Calculated properties

- Ag₄In₃ [I4mm]: BEEF-vdW formation energy 0.0 eV/atom
- V₄Mo₃Ru [P4/mmm]: PET-OMat-S (machine-learned potential) elastic modulus C44 53.37 GPa, Poisson's ratio (Hill) 0.351, longitudinal wave speed cL in a polycrystal 6.118 km/s, transverse wave speed cT in a polycrystalline solid 2.933 km/s, Debye temperature from elastic constants 405.0 K
- W₄Ta₃Mo₉ [Pm3̄m]: r²SCAN mean atomic volume 16 A^3/atom
- HfNb2Pd15Si3 [Cmmm]: GGA-PBEsol mean atomic volume 15 A^3/atom
- CeLi2Zn3 [P6/mmm]: PBEsol+SOC net magnetic moment μ 0.1 μ_B/atom
- HfZrSi4C6 [Cm], +1% biaxial strain in the (001) plane: GGA-PBEsol effective mass of electrons 0.32 mₑ
- CmSi2 [I41/amd]: HSE (remark: doubtful: it relaxed to a cell whose proportions differ from the given one's by over 8%) net magnetic moment μ 2.3 μ_B/atom
- Sr2RhCdN [P4/mmm], +1% uniaxial strain along [001]: HSE calculated energy band gap 0.0 eV
- Sc₂NiC₄ [Ibam]: r²SCAN formation energy -0.4 eV/atom
- ZrPt₂Se₆ [C2/m], (001) plane strained biaxially by -1.2%: GW (G0W0 from HSE06) calculated energy band gap 1.3 eV
- C₁₀H₄Cl₂N₄Te₄ [P2₁/c]: vdW-DF2 (remark: doubtful) effective mass of electrons 0.75 mₑ
- NaNbS₂ [P6̄m2]: LDA calculated lowest direct band-gap energy E_dir 1.492 eV